La3Ga4Ge4 [P2/m] / DFT (r2SCAN) / permittivity at 633 nm (ε1): 9.3 / permittivity at 633 nm (ε2): 21
Ca8As5S [I-4, #82] / r2SCAN+rVV10 / permittivity at 633 nm (ε1): 7.6 / permittivity at 633 nm (ε2): 0.19
SrZn11Ga [C2/m, #12] / DFT (r2SCAN) / permittivity at 633 nm (ε1): -25 / permittivity at 633 nm (ε2): 37
Sc2CoNiAl [Imm2, #44] / DFT (r2SCAN) / permittivity at 633 nm (ε1): 0.40 / permittivity at 633 nm (ε2): 23
Ca2Cu5Ga4 [Fmmm, #69] / DFT (r2SCAN) / permittivity at 633 nm (ε1): -8.0 / permittivity at 633 nm (ε2): 16
La5RuGe2 [Pbam, #55] / DFT (r2SCAN) / permittivity at 633 nm (ε1): 2.8 / permittivity at 633 nm (ε2): 19
Nb2Pd3Pt4 [C2/m, #12] / DFT (r2SCAN) / permittivity at 633 nm (ε1): 7.9 / permittivity at 633 nm (ε2): 31
ScPd9Al2 [P4/mmm, #123] / DFT (r2SCAN) / permittivity at 633 nm (ε1): 3.0 / permittivity at 633 nm (ε2): 25